Sr3MnN3 (space group P63/m), P substituting for N, 1 in 12 | HSE06 hybrid DFT | total spin moment m_s of the cell: 6 Bohr magnetons | largest atomic spin magnetic moment: 1.998 Bohr magnetons
wadsleyite (Mg₂SiO₄) (space group Imma), Cr_Si defect, sublattice concentration 1/4 | GGA-PBEsol | total spin moment m_s of the cell: 1.999 Bohr magnetons
Mn2Cl2BrI (space group Cm), Ag substituting for Mn (next to 3 Br and 3 Cl), 1 in 8 | rVV10 (remark: doubtful: the moment doesn't fit the electron count, so bands are partly filled on this k-mesh) | total spin moment m_s of the cell: 4.979 Bohr magnetons | largest atomic spin magnetic moment: 4.367 Bohr magnetons
H₆CdI₂C₂N₂O₂ (space group P1̄), P_C defect, sublattice concentration 1/4 | DFT-LDA | total spin moment m_s of the cell: 1 Bohr magnetons | largest atomic spin magnetic moment: 0.448 Bohr magnetons
Ta2O5 (space group Pmmn), Zr substituting for Ta, 12.5% Zr | TASK (remark: doubtful: the moment doesn't fit the electron count, so bands are partly filled on this k-mesh) | total spin moment m_s of the cell: 0.760 Bohr magnetons | largest atomic spin magnetic moment: 0.179 Bohr magnetons
Pd₇Pt₅ (space group Cm), Ni_Pd defect (site 4 of 7), sublattice concentration 1/21 | GGA-PBEsol (remark: doubtful: two programs disagree under PBEsol) | total spin moment m_s of the cell: 3.498 Bohr magnetons | largest atomic spin magnetic moment: 0.838 Bohr magnetons
Ca4IrO6 (space group R-3c), Zr substituting for Ca (6-fold site), 1 in 16 | DFT-LDA | total spin moment m_s of the cell: 2 Bohr magnetons | largest atomic spin magnetic moment: 0.352 Bohr magnetons
Zn₃CdMg₂Te₆ (space group P1), In_Mg defect (site 2 of 2), sublattice concentration 1/4 | HSE06 hybrid DFT (remark: doubtful) | total spin moment m_s of the cell: 0.000 Bohr magnetons | largest atomic spin magnetic moment: 0.000 Bohr magnetons
Hg₂OCl (space group P1̄), N_O defect, sublattice concentration 1/8 | r²SCAN+D4 | total spin moment m_s of the cell: 1 Bohr magnetons | largest atomic spin magnetic moment: 0.763 Bohr magnetons
TaMg₂N₃ (space group C2/c), Si_N defect (next to 3 Mg and 2 Ta), sublattice concentration 1/24 | GGA-PBEsol | total spin moment m_s of the cell: 0.996 Bohr magnetons | largest atomic spin magnetic moment: 0.100 Bohr magnetons
Bi₂MgSrCs₂ (space group P4̄m2), neutral Sr_Cs defect, 24-atom supercell | AM05 (remark: doubtful) | total spin moment m_s of the cell: 0.110 Bohr magnetons | largest atomic spin magnetic moment: 0.006 Bohr magnetons
MnBiSe2I (space group C2/m), Sb substituting for Bi, 1 in 6 | r²SCAN+rVV10 (remark: not the ground state) | total spin moment m_s of the cell: 30 Bohr magnetons | largest atomic spin magnetic moment: 4.584 Bohr magnetons